Calculated properties

optB86b-vdW on r2SCAN geometries gives dissolved W in IrSi in Pnma (rich limits set by the pure elements or spontaneous vacancies, ignoring other compounds) (remark: the same calculation in r2SCAN missed its lab check; this route is in doubt) an equilibrium activation energy for diffusion by the Ir vacancy mechanism, relative to its most stable site (Ir-rich limit) of 5.29 eV and an equilibrium Ea for Ir-vacancy-assisted diffusion from the ground-state site, Si-rich of 3.38 eV. RPBE on r2SCAN geometries predicts that Ga impurity in IrO₂ in P4₂/mnm, No. 136 (element-rich limits at μi = μi(pure element) or where a vacancy formation energy reaches zero, other compounds neglected) (remark: the same calculation in r2SCAN missed its lab check) has an equilibrium activation energy for diffusion by the Ir vacancy mechanism, relative to its most stable site (Ir-rich limit) of 6.35 eV and an equilibrium Ea for Ir-vacancy-assisted diffusion from the ground-state site, O-rich of 4.53 eV.